First-principles data

r2SCAN meta-GGA run on (110) Ir3Ni surface (P4/mmm), 5.7 Å film finished: electron work function = 5.4 eV
HSE12s run on (101) Sr2Ag surface (I4/mcm), 13.2 Å film finished: electron work function = 2.6 eV
HISS run on FeCo2Ni (P4mm), (110) surface, 5.2 Å film finished: electron work function = 4.3 eV
PBEsol+D3 run on (10-10) LaAg3Sb2 surface (P-3m1), 12.0 Å film (remark: doubtful) finished: electron work function = 4.1 eV
r²SCAN+SOC run on (10-10) Be2Ru surface (P6_3/mmc), 3.7 Å film finished: electron work function = 4.6 eV
MGGAC run on W2Mo, (101)-oriented film, about 12 Å thick ({310} on the underlying cubic axes), with Ta for the outermost W finished: electron work function = 4.0 eV
HSE06 hybrid DFT run on CaPd2Sn, (100)-oriented film, about 8 Å thick (on the ordered crystal's own axes), with Al for the outermost Sn finished: electron work function = 2.8 eV
r2SCAN meta-GGA run on (10-10) ZrV2 surface (P6_3/mmc), 8.9 Å film finished: electron work function = 3.6 eV
r2SCAN meta-GGA run on (10-10) Sc3Ru3BP2 surface (P-62m), 11.3 Å film finished: electron work function = 3.7 eV
HSE03 run on Ag2MoBr6, neutral vacancy on the silver sublattice (V_Ag) in a sheet, 36-atom cell (remark: doubtful: this k-mesh is coarse for a metal) finished: electron work function = 6.8 eV
r²SCAN+SOC run on half-Heusler HfRhAs (F-43m), (110) surface, 6.4 Å film (remark: doubtful) finished: electron work function = 4.0 eV
r2SCAN meta-GGA run on (10-10) KPbBi surface (P6_3mc), 16.1 Å film finished: electron work function = 3.4 eV
HSE12 run on MnNi2Al3 (P4/mmm), (110) surface, 5.9 Å film (remark: doubtful) finished: electron work function = 4.8 eV
HSE06 hybrid DFT run on (100) RhPt2B surface (Pmmn), 5.6 Å film (remark: doubtful: the cells may differ in a second way, such as a distortion that only some of them made, so their differences needn't come from the stated change) finished: electron work function = 5.3 eV
r2SCAN meta-GGA run on (110) NbAu2Ag surface (P4/mmm), 4.1 Å film finished: electron work function = 4.4 eV
DFT (PBEsol) run on (10-10) Zr6CuTe2 surface (P-62m), 19.7 Å film finished: electron work function = 3.7 eV
DFT (PBEsol) run on Zr8Cu (I4/mmm), (001) surface, 4.2 Å film finished: electron work function = 3.8 eV
HSE06 hybrid DFT run on (11-20) TaRuGe surface (P-6m2), 4.3 Å film (remark: doubtful) finished: electron work function = 4.6 eV
HSE06 hybrid DFT run on (311) Cu3Au-type MnNi3 surface, 4.2 Å film (remark: doubtful) finished: electron work function = 4.2 eV
DFT (PBEsol) run on Zr2W2C3 (R-3m), (11-20) surface, 4.7 Å film finished: electron work function = 3.6 eV
DFT (PBEsol) run on (110) RhPt4 surface (I4/m), 8.7 Å film finished: electron work function = 5.4 eV
r²SCAN+SOC run on (101) Cu2PSe4 surface (I-42m), 9.7 Å film finished: electron work function = 5.5 eV
DFT (PBEsol) run on (110) AgCu9 surface (P4/mmm), 7.3 Å film finished: electron work function = 4.7 eV
r²SCAN+SOC run on (11-20) LaYSeS surface (R3m), 12.1 Å film finished: electron work function = 2.3 eV